formula; system; theory; remark; IR intensity per cell with the field normal to the surface [km/mol]
(101) surface of α-cristobalite SiO2 with 4.9 Q³ silanols/nm²; band of the bend of OH bonded to Mo and Si (one mode per cell) at the reacting site after the step O-MoOCl3* + H → O-MoOCl2* + HCl (earlier: MoOCl4 binds at O-H and loses Cl as HCl), computational cell 1.6 nm² in area; PBEsol; "not checked against measurements; the product may have lower forms"; 91